## C14H16N2Se6 (space group P-1), at 4 GPa
MVS results
hole mass (harmonic mean over directions): 1.715 m_e

## orthorhombic Ta (space group No. 66)
DFT-PBEsol results
density of states within about 0.2 eV of the Fermi level: 0.831 states/eV per atom

## RbAg2AuS2 (space group C2/c)
DFT (LDA) results
remark: doubtful: it includes the strain energy of another functional's geometry
formation energy: -0.40 eV per atom

## tetragonal AuNb8 (space group No. 139), -2% (001) biaxial strain
HSE12s results
density of states within about 0.2 eV of the Fermi level: 0.736 states/eV per atom
energy relative to the unstrained cell: 12.27 meV/atom
mean in-plane stress, positive in tension: -5.641 GPa

## cubic LiMg2Ni (space group No. 225)
DFT-r2SCAN results
formation energy: -0.07 eV per atom

## tetragonal Al2FeIr2MnNb2 (space group No. 115)
HISS results
remark: doubtful: the cells may be in different spin or electronic states, so their differences needn't come from the stated change
density of states within about 0.2 eV of the Fermi level: 0.110 states/eV per atom
spin polarisation near the Fermi level: 98.13 %
largest spin moment on one atom: 1.857 μB

## monoclinic FeNi8Pt3 (space group No. 10), -3% (100) biaxial strain
DFT-PBEsol results
remark: doubtful
energy relative to the unstrained cell: 25.55 meV/atom

## hexagonal RhRu9 (space group No. 187)
PBEsol+DMFT results
largest lasting moment of a d shell in the paramagnet: 0.125 μB
largest instantaneous moment of a d shell: 1.596 μB
mass enhancement of the quasiparticles: 1.179